Calculated properties

W at the Σ5 (210)[001] symmetric tilt grain boundary in fcc Cu (substituting for Cu, 1.17 solute atoms per nm²) was studied in r2SCAN, where its shortest W-Cu distance equals 2.62 Å, its Bader charge of the W solute equals 0.62 e and its expansion normal to the boundary, relative to the clean one equals 0.05 Å.